Computed values

bare NiSi(010), in the setting Pnma, whose b is the shortest axis, P atom (bonded to 3 Cl, and to 2 Si of the surface) of intact adsorbed PCl3, coverage 0.89 per nm²
functional: RPBE ΔSCF on r2SCAN+rVV10 geometries
remark: its lab check passed, but had no case like this; the thin slab distorts; the surface is metastable, as it has a lower form; at best metastable, as a reacted form is lower
P 2p3/2 binding energy (referenced to the Fermi level, calibrated to one measured line): 130.89 eV

bare InP (110) substrate, surface P atom (bonded to 3 In, and to Si of the adsorbate; 0.4 Å below the adsorbate-free surface's top heavy atom) beside reacted Si2Cl6 (split into Cl5Si2 (on P) and Cl (on In)), θ = 0.68 nm⁻²
functional: HSE06 ΔSCF on r2SCAN+rVV10 geometries
remark: its lab check passed, but had no case like this; other products may be lower
P 2p3/2 binding energy (referenced to the vacuum level of the adsorbate-free surface, calibrated to one measured line): 133.96 eV
ΔBE(P 2p3/2) vs. the substrate peak: 0.62 eV

hydroxylated alpha-phase Al2O3 (0001) with 15.3 × 10¹⁴ bridging OH groups per cm², P atom (in a molecule with no bond to the surface; bonded to 3 O and C) of intact adsorbed BuPO3H2, θ = 0.73 nm⁻²
functional: PBEsol ΔSCF on r2SCAN+rVV10 geometries
remark: its lab check passed, but had no case like this
P 2p3/2 binding energy (referenced to the vacuum level of the adsorbate-free surface, calibrated to one measured line): 137.30 eV

ZnO(0001) (wurtzite, hydroxylated, 5.6 bridging OH/nm²), P atom (bonded to 3 H, and to Zn of the surface) of intact adsorbed PH3, θ = 0.92 nm⁻²
functional: PBEsol ΔSCF on r2SCAN+rVV10 geometries
remark: its lab check passed, but had no case like this; the slab has an unscreened polarization field; the slab's own field lowers the top's lines by roughly 0.2 eV against the substrate's; a bond of the surface opens
P 2p3/2 binding energy (referenced to the vacuum level of the adsorbate-free surface, calibrated to one measured line): 135.07 eV

SiO2 on Si(001), added P atom (bonded to 3 Si at 2.22 to 2.28 Å; 3.9 Å into the Si from the interface) at P on Si's site with added H (charge 0; 3.2 Å into the Si from the interface) in a stack
functional: r2SCAN ΔSCF on HSE06 geometries
remark: atoms' shifts narrowly missed their lab check; one small model of the interface
P 2p3/2 BE (vs. Si VBM, calibrated to one measured peak): 128.40 eV